crystal	space group	method	result
CuCrF5	C2/c	r2SCAN	density 4.15 g/cm^3; signed distance to the hull of all other phases (positive above) 23 meV/atom; atomization energy per atom 4.22 eV/atom
Mn4AsCl5	Pmm2	r²SCAN+U+rVV10	formation energy per atom -1.13 eV/atom